Simulation summary

Within r²SCAN, an O atom (bonded to 2 In and 2 Zn; 2.52 Å from the defect) at an O vacancy holding one H (charge -1; as H on metal; the missing O was bonded to 1 In, 1 Ga and 2 Zn; nearest metals Ga at 1.8 Å, Zn at 2.1 Å, In at 2.4 Å, Zn at 2.7 Å and Ga at 3.2 Å) in amorphous In-Ga-Zn-O (In:Ga:Zn = 3:2:1) (remark: not checked against measurements; a learned potential made the glass; it may ionize in a larger cell; metals trap two of the electrons, and in HSE06 such forms are almost never as stable as charge +1; without the cell's charged background, about 0.2 eV higher per unit of positive charge; with the core hole its sign may differ) is found to have an initial-state O 1s core-level binding energy shift relative to the O average in the defect-free film of 0.24 eV and a ΔEB(O 1s, initial state) with respect to the same site in the defect-free cell of 0.36 eV.

Within HSE, W_Hf–Al_Hf in baddeleyite-type HfO2 (charge -1, spin 1, about C1 symmetry, nucleus: W with 7 O at 2.04 to 2.20 Å, part of the defect and with the most spin) (remark: transition-metal guests' couplings missed their lab check; much of the isotropic part may be the PAW potential's error; the PAW potential made test molecules' isotropic parts too large; the orbital term is left out, and may be large; the isotropic part lacks core polarization; in a test radical the isotropic part was over 25% off the all-electron value) is found to have an A_iso(¹⁸³W) of -181 MHz.

Within PBE0-D3(BJ) on r²SCAN+rVV10 geometries, the reaction Si-Si + HBr → Si-Br + H-Si of one molecule with one Si-Si bond in amorphous Si:H at 10 at.% H concentration (cell composition H12Si108) (at one 2.43 Å bond picked for a low product, with the attacked Si bonded to 4 Si, and the leaving Si to 4 Si at angles of 62°, 91° and 119° to the bond) (remark: the same calculation in r2SCAN+rVV10 missed its lab check on reaction energies; a learned potential made the glass; some cells of the glass have a lower form; the molecule falls apart with no barrier) is found to have a ΔE_rxn (vs. free molecule + empty glass, negative = favourable) of -1.94 eV.

The Cl_O defect in bixbyite Y2O3 (charge -1, spin 1, about C1 symmetry, nucleus: O with 4 Y at 2.23 to 2.28 Å, 6.76 Å from the atom with the most spin) was studied in DD-PBE0 on HSE06 geometries, where its ¹⁷O Fermi contact term equals -8.41 MHz, its axial component of the ¹⁷O hyperfine tensor, (A∥ − A_iso)/2 equals -1.90 MHz, its ¹⁷O NQCC equals -0.81 MHz and its Voronoi spin population of the atom equals 0.069 electrons.